Computed values

F on O's site next to a vacancy of Sc in cubic Sc2O3 (Ia-3) (charge -2, on the Sc site with 6 O at 2.12 Å, atom: Sc with 5 O at 1.97 to 2.18 Å and 1 F at 2.24 Å, 2.2 Å from the defect) was studied in DFT (r2SCAN), where its QTAIM atomic charge of Sc in the ground state equals 2.06 e and its Sc Bader charge variation ΔQ with respect to the perfect lattice equals -0.01 e. Within r2SCAN+rVV10, a surface Ga atom (bonded to 3 O, and to C of the adsorbate; 0.1 Å above the adsorbate-free surface's top heavy atom) beside intact adsorbed acetylacetone (enol) on bare (010)-oriented β-Ga2O3 surface (coverage 0.73 per nm²) (remark: the surface is metastable, as it has a lower form; at best metastable, as a reacted form is lower; a bond of the surface opens) is found to have a distance from Ga to its nearest bonded O neighbour of 1.77 Å, a max. Ga-O bond distance of 2.03 Å and a length of the Ga-C bond to the adsorbed species of 2.06 Å.